Computed values

Within BEEF-vdW on rev-vdW-DF2 geometries, an ordered monolayer of the thiol C10H5F17S (R-SH → RS* + ½ H2, R = 1H,1H,2H,2H-perfluorodecyl) on bare WC(0001), ending in W (remark: this kind of calculation missed its lab check) is found to have a coverage Γ of lowest E per molecule (tested at 2.28, 2.73 and 3.42) of 2.73 molecules/nm².
An ordered monolayer of the alcohol C4H10O (R-OH → RO* + H*, R = butyl, H* on a surface anion) on rutile SnO₂, clean (110) surface was studied in r²SCAN+rVV10 on rev-vdW-DF2 geometries (remark: this kind of calculation missed its lab check; sensitive to the slab's thickness; at one density or more, protons moved, so the layer isn't quite the equation's product), where its coverage Γ of lowest E per molecule (tested at 2.33, 3.11 and 4.66) equals 2.33 molecules/nm².
An ordered monolayer of the alkyne C8H6 (Ge-H* + R-C≡CH → Ge-CH=CHR*, R = phenyl) on H-passivated Ge(111) surface with one H per top-layer Ge was studied in r²SCAN+rVV10 on rev-vdW-DF2 geometries (remark: this kind of calculation missed its lab check), where its surface density that minimises the energy per molecule, of the two values 3.61 and 4.81 equals 3.61 molecules/nm².
Within optB88-vdW on rev-vdW-DF2 geometries, an ordered monolayer of the phosphonic acid C10H6F17O3P (R-PO(OH)2 → RPO3H* + H*, R = 1H,1H,2H,2H-perfluorodecyl, H* on a surface anion) on bare hexagonal La2O3(0001) (remark: this kind of calculation missed its lab check; at one density or more, protons moved, so the layer isn't quite the equation's product; at one density or more, includes a rearrangement of the surface) is found to have a coverage Γ of lowest E per molecule (tested at 2.49, 2.99 and 3.74) of 2.99 molecules/nm².
Within BEEF-vdW on rev-vdW-DF2 geometries, an ordered monolayer of the phosphonic acid C6H2F5O3P (R-PO(OH)2 → RPO3H* + ½ H2, R = pentafluorophenyl) on bare Cu(111) substrate (remark: this kind of calculation missed its lab check) is found to have a coverage Γ of lowest E per molecule (tested at 2.6, 3.04 and 3.64) of 3.64 molecules/nm².
An ordered monolayer of the thiol C6H5F9S (R-SH → RS* + ½ H2, R = 1H,1H,2H,2H-perfluorohexyl) on bare Al(111) was studied in BEEF-vdW on rev-vdW-DF2 geometries (remark: this kind of calculation missed its lab check), where its coverage Γ of lowest E per molecule (tested at 2.42, 2.9 and 3.63) equals 3.63 molecules/nm².
An ordered monolayer of the amine C4H11N (R-NH2 → RNH2*, R = butyl) on bare tetragonal SrTiO3(001), SrO-ended was studied in BEEF-vdW on rev-vdW-DF2 geometries (remark: this kind of calculation missed its lab check), where its surface density that minimises the energy per molecule, of the two values 3.3 and 4.95 equals 4.95 molecules/nm².
An ordered monolayer of the carboxylic acid C9H18O2 (R-COOH → RCOO* + H*, R = octyl, H* on a surface anion) on adsorbate-free MgO(100) was studied in optB88-vdW on rev-vdW-DF2 geometries (remark: this kind of calculation missed its lab check), where its coverage Γ of lowest E per molecule (tested at 3.25, 3.79 and 4.55) equals 4.55 molecules/nm².
An ordered monolayer of the thiol C12H26S (R-SH → RS* + ½ H2, R = dodecyl) on unpassivated θ-TaN(0001), Ta-terminated was studied in rev-vdW-DF2 (remark: this kind of calculation missed its lab check), where its coverage Γ of lowest E per molecule (tested at 3.84, 4.48 and 5.38) equals 4.48 molecules/nm².
Within r²SCAN+rVV10 on rev-vdW-DF2 geometries, an ordered monolayer of the thiol C12H26S (R-SH → RS* + ½ H2, R = dodecyl) on bare CoSi2(111), ending in a Si-Co-Si trilayer (remark: this kind of calculation missed its lab check) is found to have a coverage Γ of lowest E per molecule (tested at 3.28, 4.1 and 5.47) of 4.10 molecules/nm².
An ordered monolayer of the phosphonic acid C18H39O3P (R-PO(OH)2 → RPO3* + H2, R = octadecyl) on bare Rh(111) substrate was studied in BEEF-vdW on rev-vdW-DF2 geometries (remark: this kind of calculation missed its lab check), where its coverage Γ of lowest E per molecule (tested at 3.22, 4.02 and 4.6) equals 4.02 molecules/nm².
An ordered monolayer of the sulfonic acid C4H10O3S (R-SO3H → RSO3* + H*, R = butyl, H* on a surface anion) on bare AlN(10-10) was studied in rev-vdW-DF2 (remark: this kind of calculation missed its lab check), where its coverage Γ of lowest E per molecule (tested at 2.59, 3.24 and 4.32) equals 3.24 molecules/nm².